Calculated properties

crystal & symmetry & theory & result \\
\hline
Sr2GeSiAs4 & C2/c, no. 15 & HSE06 & calculated minimum direct band gap 1.18 eV; calculated E_g^SOC 1.09 eV \\
MgAl2Te2Se2 & R-3m, no. 166 & HSE06+D3 & calculated minimum direct band gap 2.94 eV; calculated E_g^SOC 2.39 eV; mass density 4.43 g/cm^3; energy relative to competing phases 3 meV atom⁻¹ \\